Bi2Sb2Se3STe2 [Pm], sheet, 2 layers by HSE06+D3(BJ) -> calculated band gap 1.05 eV